InGaAl₂N₄ [P6̄m2, no. 187] by r2SCAN → harmonic average of the effective mass of holes over crystal directions 0.603 m_0
Hf₂ZrSnS₈ [I4̄2m, no. 121] by r2SCAN → harmonic average of the effective mass of holes over crystal directions 0.656 m_0
rocksalt NaH by AM05 → harmonic average of the effective mass of holes over crystal directions 1.417 m_0
LiScF₄ [R3̄m, no. 166], +4.5% [0001]/[11̄00] shear strain by LAK (remark: doubtful) → harmonic average of the effective mass of holes over crystal directions 2.381 m_0
In4Ga4SSe7 [P3m1], -1.5% biaxial strain in the (0001) plane by PBE+D3(BJ) → harmonic average of the effective mass of holes over crystal directions 0.372 m_0, strain energy E_s 3.879 meV per atom, average in-plane stress (tensile positive) -1.484 GPa
In₃GaSe₃S [P3m1, no. 156], -1% biaxial strain parallel to (0001) by PBE+D3(BJ) → harmonic average of the effective mass of holes over crystal directions 0.197 m_0, strain energy E_s 1.519 meV per atom, average in-plane stress (tensile positive) -0.883 GPa
LaTaO4 [P2/c], +1% uniaxial strain along [001], other dimensions held by r2SCAN+rVV10 → harmonic average of the effective mass of holes over crystal directions 1.918 m_0, strain energy E_s 1.138 meV per atom, uniaxial normal stress (compression negative) 2.658 GPa
HfSnS₃Se [P3m1, no. 156], +2.4% [11̄00] uniaxial strain, lateral dimensions fixed by PBE → harmonic average of the effective mass of holes over crystal directions 0.334 m_0
SiO2 [C2/c], +1.5% uniaxial strain along [001] by PBE (remark: doubtful) → harmonic average of the effective mass of holes over crystal directions 2.071 m_0
Na₂S₃ [Cmc2₁, no. 36] by r2SCAN (remark: doubtful) → harmonic average of the effective mass of holes over crystal directions 1.582 m_0
Ti2N2O [Cmc21], -1.5% biaxial strain in the (010) plane by AM05 (remark: doubtful) → harmonic average of the effective mass of holes over crystal directions 1.976 m_0
Ge₂SiN₄ [Cc, no. 9], -3% biaxial strain parallel to (010) by PBE (remark: doubtful) → harmonic average of the effective mass of holes over crystal directions 1.213 m_0
GeSi₅N₈ [I4̄, no. 82] by GFN1-xTB (tight binding) (remark: doubtful) → harmonic average of the effective mass of holes over crystal directions 2.461 m_0
Sc2O3 [C2/m] by PBEsol → harmonic average of the effective mass of holes over crystal directions 2.574 m_0, frequency of the highest optical mode at Γ in the computed cell 664.9 cm⁻¹
CsInClBr [P4mm, no. 99] by PBE (remark: doubtful) → harmonic average of the effective mass of holes over crystal directions 1.306 m_0
Ag2AlGaS4 [I-4] by r2SCAN → harmonic average of the effective mass of holes over crystal directions 0.742 m_0, VRH shear modulus G 20.33 GPa, VRH-averaged elastic modulus E 55.57 GPa, c11 91.17 GPa, c12 60.75 GPa
Pb₂HfTiO₆ [I4mm, no. 107], under an applied pressure of 5 GPa by optB88-vdW → harmonic average of the effective mass of holes over crystal directions 0.473 m_0
Cd₃ZnTe₂Se₂ [Amm2, no. 38], uniaxial strain ∥ [001]: -2.4% by r2SCAN → harmonic average of the effective mass of holes over crystal directions 0.230 m_0, strain energy E_s 1.579 meV per atom, uniaxial normal stress (compression negative) -0.623 GPa
BaSrHf2O6 [P4/mmm], +1% uniaxial strain along [010] by PBE → harmonic average of the effective mass of holes over crystal directions 1.241 m_0, strain energy E_s 0.995 meV per atom, uniaxial normal stress (compression negative) 2.365 GPa
rock-salt MgS [Fm-3m], +1% biaxial strain in the (001) plane by PBEsol → harmonic average of the effective mass of holes over crystal directions 0.484 m_0, strain energy E_s 1.738 meV per atom, average in-plane stress (tensile positive) 1.609 GPa
HfGe₂SiO₈ [Cmmm, no. 65], uniaxial strain ∥ [010]: +3.6% by GLLB-SC → harmonic average of the effective mass of holes over crystal directions 2.570 m_0
ScAlN₂ [P3m1, no. 156], uniaxial strain ∥ [112̄0]: -2.4% by PBEsol → harmonic average of the effective mass of holes over crystal directions 3.658 m_0, strain energy E_s 4.043 meV per atom, uniaxial normal stress (compression negative) -4.453 GPa
In₂TeSe [R3m, no. 160] by r2SCAN+rVV10 → harmonic average of the effective mass of holes over crystal directions 0.153 m_0
B₄N₃P [P6̄m2, no. 187] by LDA → harmonic average of the effective mass of holes over crystal directions 0.076 m_0, VRH shear modulus G 65.88 GPa, VRH-averaged elastic modulus E 164.8 GPa, c11 643.5 GPa, c12 208.0 GPa